| Crystal | Symmetry | Method | Mean electron mass [electron masses] |
|---|---|---|---|
| La2ScInO6 | Fm-3m | LAK | 0.74 |